Calculated properties

Bi2 Mg2 Sr1 (I4/mmm, #139), (001) in-plane biaxial strain of +2%, no out-of-plane cell relaxation by SevenNet-l3i5+D3(BJ) (machine-learned potential) -> energy relative to the unstrained cell 4.883 meV/atom, mean in-plane stress, positive in tension 1.223 GPa
mercuric fluoride (Pnma, #62), uniaxial strain ∥ [100]: +3%, transverse dimensions constant by PBEsol -> energy relative to the unstrained cell 4.560 meV/atom, uniaxial stress, positive in tension 3.645 GPa
mercury(II) cyanamide (P21/c, #14), +1.5% isotropic strain within the (010) plane by r²SCAN+rVV10 -> energy relative to the unstrained cell 1.440 meV/atom, mean in-plane stress, positive in tension 0.981 GPa
Hf3Fe2Ni (P4/mmm), +3% uniaxial strain along [100], other dimensions held by r2SCAN (remark: doubtful) -> energy relative to the unstrained cell 12.65 meV/atom
lithium indium telluride (P-3m1, #164), uniaxial strain ε = +0.75% along [11-20] by PBEsol -> energy relative to the unstrained cell 0.228 meV/atom, uniaxial stress, positive in tension 0.367 GPa
Al4 In1 P5 (R3m, #160), -0.5% isotropic strain within the (0001) plane by PBEsol -> energy relative to the unstrained cell 0.605 meV/atom, mean in-plane stress, positive in tension -0.886 GPa
palladinite (palladium oxide), uniaxial strain ε = +2% along [001] by r²SCAN0 -> energy relative to the unstrained cell 4.314 meV/atom, uniaxial stress, positive in tension 5.429 GPa
Ga4 In1 P4 Sb1 (R3m, #160), +2.25% shear, axes [11-20] and [1-100] by PET-MAD-S 1.6 (machine-learned potential) -> energy relative to the unstrained cell 1.514 meV/atom, shear stress 0.943 GPa
wurtzite GaN (P63mc), +2% biaxial strain in the (10-10) plane, other dimensions held by TM -> energy relative to the unstrained cell 12.06 meV/atom, mean in-plane stress, positive in tension 7.223 GPa
chalcopyrite magnesium silicon arsenide, -0.8% isotropic strain within the (100) plane by PBEsol -> energy relative to the unstrained cell 0.861 meV/atom, mean in-plane stress, positive in tension -0.718 GPa
Al2 As4 Ga3 P1 (R3m, #160), uniaxial strain ε = -1.6% along [11-20] by r2SCAN -> energy relative to the unstrained cell 2.296 meV/atom, uniaxial stress, positive in tension -2.080 GPa
Ga2 In1 P2 Sb1 (Imm2, #44), uniaxial strain ε = -2.25% along [010] by r2SCAN -> energy relative to the unstrained cell 4.312 meV/atom, uniaxial stress, positive in tension -2.517 GPa
Al3BN4 (P-43m), +1% biaxial strain in the (110) plane, other dimensions held by PBEsol -> energy relative to the unstrained cell 3.251 meV/atom, mean in-plane stress, positive in tension 5.531 GPa
Bi1 Br3 Cl3 Li2 Rb1 (P1, #1), +0.5% isotropic strain within the (100) plane by PBEsol -> energy relative to the unstrained cell 0.114 meV/atom, mean in-plane stress, positive in tension 0.117 GPa
Al4 As1 P2 Sb1 (Amm2, #38), (001) in-plane biaxial strain of +1.5%, no out-of-plane cell relaxation by PET-OMAD-S (machine-learned potential) -> energy relative to the unstrained cell 4.833 meV/atom, mean in-plane stress, positive in tension 2.178 GPa
Au1 Ba2 (P-3m1, #164), +3% shear, axes [11-20] and [0001] by PET-OMat-S (machine-learned potential) -> energy relative to the unstrained cell -1.314 meV/atom, shear stress -0.026 GPa